According to r²SCAN+U, Al₃MoO₆ (space group R3) has a ρ of 4.82 g cm⁻³ and a ΔE vs. competing phases of 73 meV per atom.